Simulation summary

| formula | space group | case | theory | remark | result | measured |
|---|---|---|---|---|---|---|
| NpMn2Si2 | P4/mmm | - | HSE06 | - | D(E) averaged from about 0.4 eV below to about 0.4 eV above E_F 0.505 states/eV per atom; spin polarization ratio near the Fermi energy -21.66 %; largest local spin magnetic moment μ_spin 3.308 μ_B | - |
| Nb2FeCoNi2GaAl | Pmm2 | - | PBEsol+DMFT | - | computed electronic band gap 0.00 eV | - |
| anti-CdI2-type dititanium oxide | P-3m1 | - | vdW-DF3-opt2 | - | D(E) averaged from about 0.2 eV below to about 0.2 eV above E_F 0.352 states/eV per atom; average v_F 3.902 10⁵ m/s | - |
| Nd2Ir3RhGe4 | P-4m2 | under 5 GPa pressure | vdW-DF-cx | - | D(E) averaged from about 0.2 eV below to about 0.2 eV above E_F 0.531 states/eV per atom | - |
| In2Al2Ga2Te5Se | Cm | - | rev-vdW-DF2 | - | computed direct band gap 0.724 eV | - |
| CF2OS | P21/c | -1.5% biaxial strain in the (010) plane | r2SCANh | - | computed electronic band gap 4.65 eV | - |
| manganese(II) telluride | P63/mmc | (0001)-plane biaxial strain: +2%, cell clamped out of plane | LDA | - | total magnetic moment per atom 0.00 μB/atom | - |
| C9H7N5 | P-1 | - | HSE06+D3 | - | cell parameter a 5.685 Å; unit-cell parameter b 7.225 Å; c-axis lattice parameter 11.29 Å; ρ_calc 1.426 g cm⁻³; ⟨d_NN⟩ 1.163 Å; minimum distance from H to its nearest neighbors 1.078 Å | - |
| Ga3Al3Sb2PAs3 | Cm | -1.5% uniaxial deformation along [100] | PBEsol | - | computed electronic band gap 0.64 eV | - |
| platinum monobismuthide | P63/mmc | keeping the PtSb lattice | r2SCAN | - | ⟨d_NN⟩ 2.770 Å; avg. NN distance at the Bi site (6 neighbors) 2.781 Å | - |
| In4Hf2GeO12 | P1 | - | HSE06 | - | computed direct band gap 3.980 eV | - |
| lanthanum copper oxysulfide | P4/nmm | - | DD-r2SCANH | - | computed electronic band gap 3.11 eV | band gap = 3.1 eV (ZrCuSiAs type) |
| lanthanum nickel borocarbide | I4/mmm | - | optB86b-vdW | - | D(E) averaged from about 0.4 eV below to about 0.4 eV above E_F 0.352 states/eV per atom | - |
| Pt2ZnSi2 | P-3m1 | under 8 GPa pressure | rVV10 | - | average volume per atom 15.8 Å³ per atom | - |
| Cr2Fe3Sn3 | Pmmm | - | r2SCAN | doubtful: it includes the strain energy of another functional's geometry | heat of formation 0.32 eV per atom | - |
| spinel nickel germanate | - | [110] axis strained by +3%, remaining dimensions unchanged | HSE06 | - | largest local spin magnetic moment μ_spin 1.720 μ_B; strain energy E_s 8.861 meV per atom; stress along the uniaxial loading direction (positive for tension) 9.370 GPa | unstrained Ni2GeO4 (spinel, Fd-3m): ordered moment = 2.2 μB (for Ni, neutron diffraction) |
| CrMoRu6 | P-6m2 | +2% uniaxial strain along [11-20] | r2SCAN | - | average volume per atom 13.7 Å³ per atom | - |
| CaNb2In4 | I4/mmm | - | HSE06 | - | lowest ω_opt(Γ) (< 0 if imaginary) 76.74 cm-1 | - |
| Ba2PbTe3 | P-3m1 | -2% biaxial strain in the (0001) plane | PET-MAD-S 1.6 (machine-learned potential) | - | average volume per atom 39.7 Å³ per atom | - |
| Sn4SiGe3 | R3m | [0001] axis strained by +1.5%, remaining dimensions unchanged | HLE17 | - | D(E) averaged from about 0.2 eV below to about 0.2 eV above E_F 0.109 states/eV per atom | - |
| CsKO2 | C2/c | - | HLE17 | - | harmonic average of the effective mass of holes over crystal directions 5.000 m0 | - |
| HgSc2Zr | P4/mmm | - | r2SCAN | - | average volume per atom 22.7 Å³ per atom | - |
| Al3HfRh8 | P3m1 | - | r2SCAN | - | ρ_calc 9.810 g cm⁻³; ⟨d_NN⟩ 2.626 Å; cell parameter a 5.093 Å; c-axis lattice parameter 8.157 Å; avg. NN distance at the Al site (16 neighbors) 2.992 Å | - |
| Ga2BN3 | Imm2 | under 7.5 GPa pressure | PBEsol | doubtful | m_e* 0.31 m0 | - |
| InGa4P2N2Sb | Cm | under 5 GPa pressure | r2SCAN | - | maximum first-shell bond length around antimony 2.570 Å; volumetric change -4.685 % | - |
| NaCa3Ta4N8 | R-3m | +1.5% uniaxial deformation along [11-20] | r2SCAN | - | D(E) averaged from about 0.4 eV below to about 0.4 eV above E_F 0.301 states/eV per atom; strain energy E_s 3.110 meV per atom; stress along the uniaxial loading direction (positive for tension) 5.651 GPa | - |
| NbMoCr2N2 | P4mm | - | TPSS | - | D(E) averaged from about 0.2 eV below to about 0.2 eV above E_F 0.394 states/eV per atom | - |
| FePt2Ga | I4/mmm | +1% uniaxial deformation along [001] | PBEsol | - | cell parameter a 3.887 Å; c-axis lattice parameter 7.399 Å; ρ_calc 15.32 g cm⁻³; ⟨d_NN⟩ 2.683 Å; minimum distance from Pt to its nearest neighbors 2.683 Å; maximum first-shell bond length around platinum 2.748 Å | - |
| IrCu4Ag | P3m1 | +3% uniaxial deformation along [11-20] | HSE06 | - | computed electronic band gap 0.00 eV | - |
| HfFe4Zr | F-43m | - | r2SCAN+rVV10 | - | computed electronic band gap 0.00 eV | - |
| calcium scandate | Pnma | +1.5% uniaxial deformation along [010] | r2SCAN | - | m_e* 1.01 m0 | - |
| Ti5Te8 | C2/m | - | PBEsol | - | D(E) averaged from about 0.4 eV below to about 0.4 eV above E_F 0.728 states/eV per atom | - |